Simulation summary

(110) Sn5S6 surface [C2/m] / r²SCAN / surface energy γ: 0.1 J/m²
(100) Cu2CdGeTe3Se surface [Cm] / r²SCAN (remark: may be polar) / surface energy γ: 0.4 J/m²
Hf3S4 [Cmmm], (010) surface / r²SCAN (remark: perhaps lowered by a distortion) / surface energy γ: 0.6 J/m²
(11-21) hexagonal HoPdAl surface / r²SCAN / surface energy γ: 1.3 J/m²
SrGaAsO [P63mc], (10-10) surface / r²SCAN / surface energy γ: 0.7 J/m²
Ca4ZrN4 [P-1], (100) surface / r2SCAN+rVV10 / surface energy γ: 1.3 J/m²
Rb3Hg4Bi2 [C2/m], (001) surface / GGA-PBEsol / surface energy γ: 0.3 J/m²
(100) half-Heusler LiMgAs surface / r²SCAN / surface energy γ: 0.1 J/m²
(111) Fe13Rh3 surface [P4/mmm] / r²SCAN / surface energy γ: 2.6 J/m²
(001) Cs2V4O9 surface [I-42d] / r²SCAN / surface energy γ: 0.2 J/m²
K2NHS2O6 [C2/c], (100) surface / r²SCAN / surface energy γ: 0.2 J/m²
(331) Heusler MgNi2In surface, without spin polarization / r²SCAN / surface energy γ: 1.4 J/m²
(100) Ba2PbO3 surface [P21/c] / r²SCAN / surface energy γ: 0.3 J/m²
(331) half-Heusler LiCdSb surface / r²SCAN / surface energy γ: 0.4 J/m²
(211) NbRhSb surface [F-43m] / r²SCAN / surface energy γ: 1.2 J/m²
(21-31) ZrTi2 surface [P6/mmm] / r²SCAN / surface energy γ: 2.0 J/m²